{"compound": "titanium silicocarbide", "space_group": "P6₃/mmc", "system": "substitutional Cr impurity at the Si site", "method": "PBEsol on r2SCAN geometries", "remark": "not checked against measurements", "solution energy (against bulk Cr and bulk Si) [eV]": 2.47}
{"compound": "clean C54 TiSi₂(001) surface", "system": "F atom (bonded to Ti of the surface) of reacted CF (split into C (on Si and Ti) and F (on Ti)), at a coverage of 0.64/nm²", "method": "r2SCAN ΔSCF on r2SCAN+rVV10 geometries", "remark": "its lab check passed, but had no case like this; the thin slab distorts; the surface is metastable, as it has a lower form; other products may be lower", "core-level F 1s binding energy (from the Fermi level, calibrated to one measured line) [eV]": 683.74}
{"compound": "Sb-doped diamond (Fd-3m) with [Sb] = 2.8×10²¹ cm⁻³ (1.56 at.% on C sites)", "system": "periodic dopants in the neutral charge state, lattice vectors of the r2SCAN-relaxed undoped host, spin-orbit effects omitted", "method": "LAK on r2SCAN geometries", "remark": "the same calculation in HSE06 missed its lab check", "optical effective mass (undoped host with as many electrons in rigid bands) [m_e]": 0.431, "unscreened plasma energy (undoped host with as many electrons in rigid bands) [eV]": 2.98}
{"compound": "isolated slab of 6 cation layers cleaved from bulk Fm-3m fluorite CeO₂ parallel to (100)", "system": "29 Å² surface cell with 1 O chemisorbed on each side of the slab in a peroxide configuration", "method": "PBEsol on r2SCAN+rVV10 geometries", "remark": "not checked against measurements", "surface energy (mean of both faces, relative to the crystal and free O2 at 0 K) [J/m²]": 1.38, "energy relative to the bulk cubic (fluorite, Fm-3m) phase and free O2 at 0 K [meV per cation]": 422.1, "energy change from the bare film (per O added as a peroxide, taking up O2, negative if favorable) [eV]": -0.480, "magnitude of the difference between its faces' vacuum levels [eV]": 0.00}
{"compound": "wurtzite AlN", "space_group": "P63mc", "system": "Ge on Al's site next to Ge on Al's site, charge +1, spin 1/2, about Cs symmetry, nucleus: N with 2 Ge at 1.82 to 2.20 Å and 2 Al at 1.87 Å, 2.2 Å from the atom with the most spin", "method": "r2SCAN on HSE06 geometries", "remark": "this charge is never the stable one; in a test radical the isotropic part was over 25% off the all-electron value", "isotropic ¹⁴N hyperfine coupling a [MHz]": 120, "axial ¹⁴N hyperfine coupling b (A∥ = a + 2b) [MHz]": 9.82}
{"compound": "WO₂Cl₂* on Si-terminated tetragonal WSi₂(112) with H* preadsorbed at 7.2 nm⁻²", "system": "surface cell area 1.24 nm²", "method": "optB88-vdW//rev-vdW-DF2", "remark": "the same calculation in rev-vdW-DF2 missed its lab check on clean surfaces; the layer rearranges into a higher form than its reference, and a lower one may exist", "adsorption energy (negative if bound) [eV]": -2.63}
{"compound": "gas-phase dissociative ionization e⁻ + CoCp(CO)(thf) → Co(CO)(thf)⁺ + Cp + 2 e⁻", "system": "thf: tetrahydrofuran", "method": "ωB97M-V//ωB97X-D3(BJ)", "remark": "not checked against measurements; the double hybrid and the other functionals disagree; a ground state's spin is unsure", "thermochemical threshold energy at 0 K [eV]": 8.54}
{"compound": "β-Si₃N₄(0001) covered with NH₂ (6.0 nm⁻²) and NH (6.0 nm⁻²)", "system": "band of the bend of NH bonded to two Si (the 2nd highest in wavenumber of 3 such; 2 modes per cell) at the reacting site after the step N-H* + Si(nPr)Cl3 → N-Si(nPr)Cl2* + HCl, cell area 1.5 nm²", "method": "DFT-PBEsol", "remark": "not checked against measurements; the product may have lower forms; rough, from few k-points", "infrared intensity (per cell, summed over both in-plane directions) [km/mol]": 470}
{"compound": "initially bare Cu(111), then modified (added O: 1.5 per nm²)", "system": "recoil ejection of O from the surface, kick along the outward normal to the O atom, which has 3 O-Cu bonds to the surface and is outermost, 0.66 nm² cell at 0 K, one trajectory after a recoil of 5.02 eV", "method": "r2SCAN molecular dynamics", "remark": "may be off, as the trajectory didn't conserve energy well", "magnetic moment within the O's atomic spheres (at 7.23 fs) [μB]": 0.00, "magnetic moment within the O's atomic spheres (at 16.52 fs) [μB]": 0.86, "magnetic moment within the O's atomic spheres (at 30.03 fs) [μB]": 1.16, "magnetic moment within the O's atomic spheres (at 47.73 fs) [μB]": 1.33, "magnetic moment within the O's atomic spheres (at 71.73 fs) [μB]": 1.38}
{"compound": "reaction ZrI4* + Al* → ZrI3* + AlI* on Al-terminated D023-ZrAl3(110)", "method": "rev-vdW-DF2", "remark": "this method missed its lab check; the saddle is only one stage's, and another may be higher; DFT didn't follow the whole path", "activation barrier from the separately adsorbed reactants [eV]": 0.65}
{"compound": "reaction Ru(chd)(CO)3* → Ru(CO)3* + chd* on Ru(10-15) precovered with 5.9 NH per nm²", "system": "1.69 nm² cell, chd: 1,3-cyclohexadiene", "method": "harmonic transition-state theory on RPBE//rev-vdW-DF2", "remark": "the layer rearranges into a higher form than its reference, and a lower one may exist; an adsorbed state may be short-lived; the search may have missed a lower arrangement of the layer; DFT didn't follow the whole path; may be too fast, as any rise to the separated fragments isn't counted", "log10 of the forward rate constant in s⁻¹ (200 °C)": -7.6, "log10 of the forward rate constant in s⁻¹ (300 °C)": -4.0, "log10 of the forward rate constant in s⁻¹ (400 °C)": -1.5}
{"compound": "single Pb atom on Se-deficient freestanding monolayer 1T-PtSe₂, with a closest pair of Se atoms removed from the top and bottom surfaces", "method": "RPBE on r2SCAN+rVV10 geometries", "remark": "not checked against measurements; leaving the opening costs more", "barrier to pass through the sheet from where it lands [eV]": 1.44}
{"compound": "GaF3(01-12) at its fivefold site", "system": "reaction Ga(NH2)* + 2 F* → Ga vacancy + GaF2(NH2)(g) at a top Ga atom (originally bonded to 5 F), 2.01 nm² cell", "method": "ωB97M-V//r2SCAN+rVV10", "remark": "not checked against measurements", "desorption energy of the etch product [eV]": 5.19}
{"compound": "adsorbed SiCl₃N(C(CH₃)(NCH₃))(CH₃) on Ni/Si-terminated (010) NiSi (b < a < c)", "method": "detailed balance with unit sticking on rev-vdW-DF2", "remark": "this method missed its lab check on binding energies; a lower, chelated state may have been missed", "log10 of the desorption rate constant in s⁻¹ (200 °C)": 2.9, "log10 of the desorption rate constant in s⁻¹ (300 °C)": 5.9, "log10 of the desorption rate constant in s⁻¹ (400 °C)": 8.0}
{"compound": "amorphous phase of In-Ga-Zn-O with 2:3:1 cation stoichiometry", "system": "O atom (neighbours Ga at 1.83 Å (which has 4 O), Zn at 1.95 Å (4 O), Zn at 1.98 Å (4 O); 2.85 Å from the defect) at an O vacancy with one H 3.9 Å away (charge -1; as H on metal; the missing O was bonded to 1 In, 2 Ga and 1 Zn; the metals nearest to the vacant site are Zn at 1.5 Å, Ga at 1.8 Å, Ga at 2.1 Å, Zn at 2.6 Å and In at 3.6 Å)", "method": "DFT-r2SCAN", "remark": "not checked against measurements; a learned potential made the glass; metals trap two of the electrons, and in HSE06 such forms are almost never as stable as charge +1; without the cell's charged background, about 0.2 eV higher per unit of positive charge; with the core hole its sign may differ", "initial-state O 1s binding-energy shift (relative to its element's mean in the defect-free film) [eV]": -0.34, "initial-state O 1s binding-energy shift (relative to the same atom without the defect) [eV]": -0.96}
{"compound": "alpha-arsenic tritelluride", "space_group": "C2/m", "system": "Mn interstitial defect, atoms exchanged with reservoirs of the pure elements", "method": "rev-vdW-DF2 with HSE06 band edges", "remark": "a lower state may be missing; not checked against measurements", "formation energy with Fermi level in mid gap [eV]": 0.37, "most stable charge with Fermi level in mid gap [e]": 2}